First-principles data

harmonic transition-state theory on RPBE//rev-vdW-DF2 gives SiCl(CH₃)₃(ads) → Si(CH₃)₃(ads) + Cl(ads) on the Ru(0001) surface (remark: the reactant is unbound in this method, so this means little) a log10 of the forward rate coefficient in s⁻¹ at 200 °C of 2.9, a log10 of the forward rate coefficient in s⁻¹ at 300 °C of 4.5 and a log10 of the forward rate coefficient in s⁻¹ at 400 °C of 5.6. harmonic transition-state theory on rev-vdW-DF2 predicts that the bond-breaking step MoCl₄* → MoCl₃* + Cl* on oxygen-precovered molybdenum (110), 6.2 O nm⁻² (1.12 nm² cell) (remark: this method missed its lab check on clean surfaces' barriers; the layer rearranges into a higher form than its reference, and a lower one may exist; it may split as it lands; may be too fast, as any rise to the separated fragments isn't counted) has a log10 of the forward rate coefficient in s⁻¹ at 200 °C of 8.4, a log10 of the forward rate coefficient in s⁻¹ at 300 °C of 9.1 and a log10 of the forward rate coefficient in s⁻¹ at 400 °C of 9.7.